First-principles data

compound & symmetry & case & method & remark & result \\
\hline
gallium zinc oxide (amorphous, 1 Ga per 5 Zn) & - & Ga atom (bonded to 4 O; 2.98 Å from the defect) (the higher in shift of 2 such) at interstitial H (charge -1; as H on metal; nearest metals Zn at 1.6 Å, Zn at 1.7 Å, Zn at 2.7 Å, Zn at 2.9 Å and Zn at 3.0 Å) & DFT (r2SCAN) & not checked against measurements; a learned potential made the glass; usually not the lowest form at this charge; includes a lasting rearrangement of the glass; without the cell's charged background, about 0.2 eV higher per unit of positive charge; with the core hole its sign may differ & initial-state Ga 1s binding-energy shift (relative to its element's mean in the defect-free film) 0.28 eV; initial-state Ga 1s binding-energy shift (relative to the same atom without the defect) 0.09 eV \\
loss of one H atom from adsorbed CH$_3$CH(CH$_3$)OH to the Rh(111) surface, leaving CH$_3$CH(CH$_2$)OH* and H*, at a fluorine precoverage of 9.9 atoms per nm² & - & cell cross-section 1.01 nm^2 & r2SCAN+rVV10//rev-vdW-DF2 & the same calculation in rev-vdW-DF2 missed its lab check on clean surfaces' barriers; any barrier to entering the layer is left out; the slab's lower magnetic state isn't used & energy of the transition state relative to the gas-phase reactant -1.10 eV \\
reaction 103/5 CuAl(s) + Cu(hfac)(vtms)(g) → 12/5 Cu9Al4(s) + 2/3 Al2O3(s) + 23/12 Al4C3(s) + 2 AlF3(s) + SiC(s) + 13/4 CH4(g) & - & hfac: hexafluoroacetylacetonate, vtms: vinyltrimethylsilane, SiC5H12 & rev-vdW-DF2 & this method missed its lab check, putting depositions too far uphill & electronic reaction energy -25.85 eV; reaction free energy with each gas at 1 bar (200 °C) -26.43 eV; reaction free energy with each gas at 1 bar (300 °C) -26.47 eV; reaction free energy with each gas at 1 bar (400 °C) -26.54 eV \\
CH3 adsorbed on Si-terminated CoSi2(111) precovered with 2.7 Me-amd per nm² & - & 1.49 nm² cell, Me-amd: N,N'-dimethylacetamidinate & rev-vdW-DF2 & this method missed its lab check on clean surfaces; the layer has a lower arrangement that the search missed; the clean surface's cell may differ in width & change in adsorption energy from the clean surface (positive if weaker) -0.15 eV \\
slab model of the antipolar orthorhombic Pbca ZrO$_2$ (211) surface (free-standing, 5 cation layers) & - & +1.5% biaxially strained bare slab, indexed to a 10.1 × 5.3 × 5.1 Å cell & LDA on r2SCAN+rVV10 geometries & not checked against measurements; it may have no barrier to the lower form; only metastable & surface energy (mean of both faces, relative to the equally strained crystal) 1.5 J/m2; energy relative to the bulk monoclinic (P21/c) phase without strain 502.1 meV per cation; magnitude of the difference between its faces' vacuum levels 0.00 eV \\
Pd & #225 & under uniaxial tension along [100], all other stress components relaxed & DFT (r2SCAN) & a lower, probably false magnetic state was set aside; past the first instability in r2SCAN & transverse strain (along [010], at 22.5% tensile strain) -5.7 %; transverse strain (along [010], at 25% tensile strain) -6.0 %; transverse strain (along [010], at 27.5% tensile strain) -6.2 %; transverse strain (along [010], at 30% tensile strain) -6.5 %; transverse strain (along [010], at 32.5% tensile strain) -6.7 %; transverse strain (along [010], at 35% tensile strain) -6.9 % \\
interstitial H near the Al$_2$O$_3$/GaAs(001) interface, the GaAs being As-terminated & - & interface 2: Al$_2$O$_3$/bottom GaAs(001) face, termination: As, depth into GaAs: 1.0 Å, bonded neighbors: 1 As (charge +1), 1 As (charge -1) & hybrid DFT (HSE06) & one site in one model & net spin moment (charge state -1) 0.00 μB; length of the H atom's shortest bond, to As (charge state -1) 1.546 Å; intrinsic atomic orbital (IAO) charge of the H atom (charge state -1) -0.01 e \\
indium zinc oxide (amorphous, 1 In per 3 Zn) & - & In atom (bonded to 4 O; 3.84 Å from the defect) at an O vacancy (charge +2; the missing O was bonded to 4 Zn; nearest metals Zn at 1.8 Å, Zn at 1.9 Å, Zn at 2.0 Å, Zn at 2.1 Å and Zn at 3.0 Å) & HSE06 on r2SCAN geometries & such values missed their lab check, which had only other elements; a learned potential made the glass & quadrupole coupling C_Q of ¹¹⁵In 211 MHz \\
the aqueous cleavage of the Ti-O bond of Ti(OH)3-OTi(OH)3 (a cluster model of TiO2) by HF2⁻ & - & 1 further explicit water, etchant at 1 mol/L, a path on which the metal first binds the new group & r2SCAN-D4/SMD//B3LYP-D4 & this method missed its lab check; includes the metal's uptake of water; the metal may hold too few waters; with so few waters the separated reactants lie too high, so the etchant seems too reactive; forms with a further bridge, which can be much lower, were left out & Gibbs energy of the product complex relative to the separated reactants (25 °C) -32.3 kJ/mol \\
amorphous In-Ga-Zn oxide (In:Ga:Zn = 3:2:1) & - & Ga atom (bonded to 5 O; 2.99 Å from the defect) at interstitial H (charge -1; as H on metal; nearest metals In at 1.8 Å, In at 1.9 Å, Ga at 2.9 Å, Ga at 3.0 Å and Ga at 3.1 Å) & LAK on r2SCAN geometries & such values missed their lab check; a learned potential made the glass; usually not the lowest form at this charge; includes a lasting rearrangement of the glass & quadrupole coupling C_Q of ⁷¹Ga -23.0 MHz \\
gaseous Ru(CH3O)F4 & - & - & ωB97M-V//ωB97X-D3(BJ) & - & energy of the doublet relative to the quartet 33.9 kJ/mol \\
polar orthorhombic (Pca21) HfO2 with Sc on 12.5% of the cation sites and compensating vacancies on 3.12% of the O sites & - & (001) film at -2% biaxial strain, one quasi-random Hf28Sc4O62 cell, uniform polarization reversal through the tetragonal structure & r2SCAN+rVV10 & not checked against measurements; the tetragonal structure is distorted & switching barrier 54.7 meV per formula unit; energy of the reversed state relative to the start, with the dopants left in place 24.8 meV per formula unit; spontaneous polarization (half the charge switched along c) 46.7 μC/cm² \\